Computed values

[MACE-MPA-0 (machine-learned potential)] InAl3C3 (P-6m2, no. 187), substitutional lead on the indium site, 1 in 4: substitution energy = 0.75 eV
[DFT-PBEsol] wurtzite MgTe, substitutional sulfur on the tellurium site, 1 in 18: substitution energy = -0.95 eV